Simulation summary

1. spinel Ga2ZnO4 [Fd-3m]: HSE calculated band gap 4.35 eV
2. aluminum arsenide (AlAs), under biaxial strain of +0.75% in the (110) plane: GW (G₀W₀@HSE06) calculated band gap 2.29 eV [experiment: unstrained AlAs (F-43m): band gap 2.17 eV (300 K)]